Calculated properties

formula	space group	system	functional	remark	energy of substitution [eV]
Zr6PdSn2	P31m	In replacing Sn, 1 in 6	DFT (PBEsol)	-	0.88
CaTi2O4	Cmcm	Sn replacing Ti, 1 in 12	PET-MAD-S 1.6 (machine-learned potential)	-	5.49
CaZnHf2N4	Cmcm	Li replacing Zn, 1 in 4	optB88-vdW	doubtful: it includes the strain energy of another functional's geometry	-0.48
Zr5CoPb3	P63/mcm	Cu replacing Co, 1 in 4	DFT (PBEsol)	-	0.16